When trigonal LiInP2Se6 (P-31c) is calculated with r²SCAN+rVV10, the density is 4.55 g/cm³, the energy above competing phases is -30 meV/atom and the cohesive energy is 3.29 eV/atom. We ran r²SCAN+rVV10 on orthorhombic strontium pyrosulfate (Pmn21) and found that its density is 3.62 g/cm³, its energy above competing phases is 61 meV/atom and its cohesive energy is 4.73 eV/atom. When orthorhombic LuW5B4 (Pmmm) is calculated with r²SCAN, the magnetic moment is 0.00 μB/atom. When rhombohedral phosphoryl trifluoride (R3m) is calculated with GGA-PBE, the calculated band gap is 5.98 eV. When tetragonal sodium vanadium trioxide (I41) is calculated with r²SCAN+U, the density is 3.18 g/cm³. In experiments on NaVO3 (β, metamunirite, Pnma), the density is 2.92 g/cm³ (calculated from unit cell, X-ray). We ran r²SCAN on CaPt (Pnma) and found that its magnetic moment is 0.00 μB/atom. We ran GGA-PBE on tapiolite ferrous tantalate and found that its formation energy is -2.42 eV/atom. We ran r²SCAN+rVV10 on tetragonal TlAgI2 (I4/mcm) and found that its bulk modulus is 25 GPa.